Formula & Symmetry & Functional & Result \\
\hline
Ru2CdO6 & #162 & r²SCAN shifted to the HSE06 gap & RI at 589 nm (polarization ⊥ c) 3.65; refractive index nc at 589 nm 2.99 \\
ordered AuBr0.25Cl0.75 & #35 & r²SCAN+rVV10 shifted to the HSE06 gap & refractive index along the a axis at 589 nm 2.52; n (E ∥ b, λ = 589 nm) 2.53; refractive index nc at 589 nm 2.32 \\